DFT results

Task: estimate the DFT (r2SCAN) result for Ta4RuC4 (space group I4/m).
Answer: magnetization M 0.0 μ_B/atom

Q: What does r2SCAN+rVV10 give for B4O3N2 (space group C2/c)?
A: The magnetization M is 0.0 μ_B/atom.

Task: estimate the DFT (r2SCAN) result for ordered YInTe1.5Se0.5 (space group R3m).
Answer: magnetization M 0.0 μ_B/atom

Task: estimate the DFT-PBEsol result for reidite (ZrSiO4) (space group I41/a).
Answer: magnetization M 0.0 μ_B/atom